α-cristobalite SiO2(101) with 4.9 single silanols per nm², O atom (in C3H7AlO; bonded to C and Al; accepting an H bond from O) of the adsorbed product of the step O-AlMe(OiPr)* + H → O-Al(OiPr)* + CH4 (earlier: AlMe2(OiPr) monomer binds at O-H and loses Me as CH4), coverage 0.61 per nm²
functional: r²SCAN+rVV10
remark: the product may have lower forms
length of the O–C bond: 1.44 angstrom
length of the O–Al bond: 1.74 angstrom
H-to-acceptor distance in the hydrogen bond received from oxygen: 1.62 angstrom
height z (z = 0 at the top heavy atom of the adsorbate-free surface): 1.2 angstrom